* BaVAs2O8 [C2/m]: vdW-DF2 maximum spin magnetic moment on a single atom 0.928 μ_B
* Bi<sub>2</sub>MnO<sub>6</sub>Pd [R3, #146], Fe substitutional on Mn (Fe<sub>Mn</sub>), 1 in 4: r2SCAN meta-GGA (remark: not the ground state) maximum spin magnetic moment on a single atom 3.865 μ_B